First-principles data

formula	symmetry	system	method	remark	result
trigonal Pt₂PdSn₆	P3̄m1	(101̄0)-oriented surface, slab thickness = 11.8 Å	GGA-PBEsol	-	work function Φ 4.42 eV
orthorhombic TiVO₄	Pca2₁	Fe-on-vanadium substitution (Fe_V), 1 out of 8	r2SCAN+rVV10	-	cell spin magnetic moment 11 Bohr magnetons; maximum site-projected spin moment 3.999 Bohr magnetons
tetragonal Rb₂SrSnTe₄	I4̄2m	(001)-oriented surface, slab thickness = 15.9 Å	HSE	-	conduction band minimum below the vacuum level 3.88 eV
Cu2Co2Cl6IBr	P1	-	GGA-PBEsol	-	DOS near E_F (about ±0.4 eV) 0.697 states/eV per atom; G_VRH 5.27 GPa; Young's modulus E in the Hill approximation 12.58 GPa; Γ-point frequency of the computational cell's topmost phonon branch 348.8 cm-1; maximum site-projected spin moment 2.493 Bohr magnetons; formation energy referenced to the P1 phases of CuCoCl₃I and CuCoCl₃Br 0.184 meV atom⁻¹
Cr5P4	I4/m	Mn substituting for Cr (12-fold site), 1 in 15	PBEsol+DMFT	-	maximum long-time d-shell magnetic moment in the paramagnetic phase 1.561 Bohr magnetons; maximum short-time (τ = 0) d-shell moment 2.391 Bohr magnetons
Ni2HfSi	Pmma	-	r²SCAN	-	DOS near E_F (about ±0.2 eV) 0.494 states/eV per atom
Sc2Co2Si	C2/c	(010) surface, 10.0 Å film	HSE	-	DOS near E_F (about ±0.2 eV) 0.512 states/eV per atom
Zr2WSi2	P4/mbm	(100) surface, 13.3 Å film	r2SCAN+SOC	-	DOS near E_F (about ±0.2 eV) 0.624 states/eV per atom
tetragonal YHf₅In₈	P4/mbm	far configuration	MS-PBEl	-	DOS near E_F (about ±0.4 eV) 0.635 states/eV per atom
AlCu	-	(010) film, about 8 Å thick (on the ordered crystal's own axes), with In for the outermost Al	HSE	-	work function Φ 4.25 eV
tetragonal Ba₃LaAg₄	P4/mmm	neutral native La interstitial (Laᵢ), cell size N_atoms = 32	r2SCAN+rVV10	-	DOS near E_F (about ±0.4 eV) 0.792 states/eV per atom
trigonal In₅GaP₂As₄	P3m1	neutral As-on-P antisite (As_P) (next to 4 In), 36-atom simulation cell, with respect to the elemental phases	PET-OMat-S (machine-learned potential)	-	formation energy -0.01 eV
trigonal YInSn	P3m1	(112̄0)-oriented surface, slab thickness = 4.6 Å	GGA-PBEsol	-	work function Φ 4.33 eV
Pd2ZnSi2	C2/m	-	HSE	-	DOS near E_F (about ±0.4 eV) 0.252 states/eV per atom
orthorhombic SrCo₂Ga₃	Cmcm	-	r2SCAN+rVV10	-	DOS near E_F (about ±0.4 eV) 0.685 states/eV per atom
K2RuBr6	Fm-3m	-	r²SCAN	-	DOS near E_F (about ±0.4 eV) 0.407 states/eV per atom; degree of spin polarisation around E_F -99.44 %; maximum site-projected spin moment 1.455 Bohr magnetons
tetragonal TaV₂Co₅	I4/mmm	(100)-oriented surface, slab thickness = 9.0 Å	HSE	-	calculated electronic band gap 0.00 eV
tetragonal TiAu₃Zn₂	P4/mmm	Mg-on-Zn substitution (Mg_Zn), 1 out of 8	DFT-LDA	doubtful: it includes the strain energy of another functional's geometry	substitutional energy -0.74 eV
monoclinic Zr₄Pt₂NiPd	Pm	-	r²SCAN	-	K_0 161 GPa
trigonal NaNiO₆I	P312	neutral native I interstitial (Iᵢ), 27-atom simulation cell, with respect to the elemental phases	r²SCAN	-	formation energy 3.08 eV
trigonal Sn₂PtSe₆	P3̄1m	neutral Se-on-Sn antisite (Se_Sn), 27-atom simulation cell, with respect to the elemental phases	SOGGA	doubtful: it includes the strain energy of another functional's geometry	formation energy 1.61 eV
triclinic Mg₂CuAs₂O₈	P1̄	neutral He interstitial defect (Heᵢ), 26-atom simulation cell, with respect to the elemental phases	r²SCAN	-	formation energy 0.74 eV
MoGaO3	C2/c	-	r²SCAN	not the ground state	magnetic moment 0.60 μ_B/atom
tetragonal La₂Pt₃AgSn₄	P4̄m2	neutral Sn vacancy (V_Sn) (site 1 of 3), 30-atom simulation cell, with respect to the elemental phases	HSE	doubtful: it includes the strain energy of another functional's geometry	formation energy 2.33 eV